Calculated properties

When an α-uranyl oxide(10$\bar{1}$0) slab (P$\bar{3}$m1) (9.8 Å film) is calculated with PBEsol, the ionization energy is 7.33 eV.

We ran SG4 on a neutral Ge-on-Pt antisite in a sheet of Ge2PtS2Te2 (35-atom cell) and found that its ionization energy is 5.59 eV.

When the (11-20) surface of GaAl3BAs5 (R3m) (3.9 Å film) is calculated with HSE06, the ionization energy is 5.86 eV.

When a Ba$_{2}$CN$_{2}$Br$_{2}$(010) slab (C2/m) (6.9 Å film) is calculated with HSE06, the ionization energy is 5.19 eV.

We ran HISS+SOC on the (100) surface of HgZnTe2 (Pmn21) (8.9 Å film) and found that its ionization energy is 5.61 eV.

We ran AM05 on a Cd$_{2}$Zn$_{3}$S$_{4}$Se(100) slab (I$\bar{4}$m2) (5.9 Å film) and found that its ionization energy is 5.46 eV.

When the (100) surface of Ga5P2Sb3 (Imm2) (6.2 Å film) is calculated with r2SCAN, the ionization energy is 5.13 eV.

We ran PBEsol on the (010) surface of CsLiCdO2 (P-1) (16.9 Å film) and found that its ionization energy is 3.80 eV.

We ran PBEsol on the (11-20) surface of KZn4P3 (R-3m) (thickness t = 4.0 Å) and found that its ionization energy is 4.31 eV.

When a 2D slab of CdZn$_{2}$Se$_{3}$ (P2$_{1}$/m) (2 layers) is calculated with r2SCAN+D4, the ionization energy is 6.16 eV.

When the (010) surface of Li2NbO3 (C2/m) (13.2 Å film) is calculated with PBEsol, the ionization energy is 3.81 eV.

We ran TASK on an YAgOSe(11$\bar{2}$0) slab (R$\bar{3}$m) (9.9 Å film) and found that its ionization energy is 5.04 eV.

We ran r2SCAN on a Hg$_{3}$STe$_{2}$(100) slab (I$\bar{4}$m2) (8.9 Å film) and found that its ionization energy is 5.22 eV.

We ran HISS on a neutral Te vacancy in a sheet of InTe (36-atom cell) (remark: doubtful) and found that its ionization energy is 5.73 eV.

When a Cs$_{2}$Tl$_{3}$Cl$_{5}$(100) slab (C2/m) (6.7 Å film) is calculated with HISS, the ionization energy is 6.26 eV.

We ran MGGAC on a CeTi$_{2}$O$_{6}$(11$\bar{2}$0) slab (P$\bar{3}$1m) (10.1 Å film) and found that its ionization energy is 7.62 eV.

We ran r2SCAN on a β-germanium(IV) nitride(10$\bar{1}$0) slab (P6$_{3}$/m) (13.9 Å film) and found that its ionization energy is 7.16 eV.

When the (100) surface of Ca2MgSbBi (Cmc21) (9.4 Å film) is calculated with TASK, the ionization energy is 3.70 eV.

When a Sr$_{2}$InNbO$_{6}$(010) slab (P2$_{1}$/c) (5.8 Å film) is calculated with HISS, the ionization energy is 6.49 eV.

We ran r2SCAN+SOC on the (100) surface of KAuCl2 (C2/m) (thickness t = 12.2 Å) and found that its ionization energy is 6.25 eV.

We ran PBEsol on a beryllium diphosphide(001) slab (P2$_{1}$/c) (3.4 Å film) and found that its ionization energy is 5.50 eV.

We ran SG4 on a CdSnGe$_{2}$O$_{6}$(001) slab (C2/c) (7.9 Å film) and found that its ionization energy is 5.19 eV.

We ran r2SCAN on a Ge$_{2}$Sb$_{2}$SeTe$_{4}$(010) slab (Cm) (5.9 Å film) and found that its ionization energy is 4.76 eV.

We ran HSEsol on a sheet of InAsS3 and found that its ionization energy is 6.25 eV.

When a SnGe$_{3}$Se$_{3}$Te(11$\bar{2}$0) slab (R3m) (6.1 Å film) is calculated with r2SCAN, the ionization energy is 5.15 eV.

When an In$_{3}$BAs$_{2}$Sb$_{2}$(010) slab (Cm) (4.2 Å film) is calculated with HSE06, the ionization energy is 5.33 eV.

We ran HSE06 on a 2D slab of VPt$_{3}$S$_{2}$Se$_{6}$ and found that its ionization energy is 5.93 eV.

When a Pb$_{3}$Se$_{2}$Te(11$\bar{2}$0) slab (P$\bar{3}$m1) (6.6 Å film) is calculated with HSE06, the ionization energy is 4.59 eV.

We ran HSE06+D3 on a 2D slab of LiZnCl$_{3}$ (C2/m) (1 layer) and found that its ionization energy is 8.91 eV.

When the (100) surface of TlAsSe3 (P21) (thickness t = 19.1 Å) is calculated with HSE06, the ionization energy is 5.00 eV.

We ran r2SCAN on a Rb$_{2}$TeCl$_{2}$Br$_{4}$(101) slab (I4/m) (18.3 Å film) and found that its ionization energy is 6.23 eV.

We ran HSE06+D3 on a sheet of Hf2Se3Te (Pm) (2 layers) and found that its ionization energy is 5.37 eV.